DFT results

Na3Ru4Ge4 (I-43m, no. 217) by DFT (r2SCAN) → magnetization M 0.00 μB per atom
LiAuI4 (P-1, no. 2) by hybrid DFT (HSE06) → magnetization M 0.00 μB per atom
TaBO4 (Pmmn, no. 59) by hybrid DFT (HSE06) → magnetization M 0.00 μB per atom
skippenite (Bi2TeSe2) (R-3m, no. 166) by HSE06+D3 → magnetization M 0.00 μB per atom
Ba2SnWO6 (R3, no. 146) by DFT (r2SCAN) → magnetization M 0.00 μB per atom
Rb2Be3TeSe3 (Cc) by HSEsol → magnetization M 0.00 μB per atom
Na3Bi (Fm-3m, no. 225) by r2SCAN+rVV10 → magnetization M 0.00 μB per atom
BaPaTaO6 (P-6c2, no. 188) by DFT (r2SCAN) → magnetization M 0.00 μB per atom
LaRhZn (Pnma) by DFT (PBE) → magnetization M 0.00 μB per atom
Sc3Co4Ge4 (Immm, no. 71) by DFT (r2SCAN) → magnetization M 0.00 μB per atom
RbAg2SbTe4 (I-42m) by r2SCAN+rVV10 → magnetization M 0.00 μB per atom
Sr2GeN2 (P42/mbc) by DFT (r2SCAN) → magnetization M 0.00 μB per atom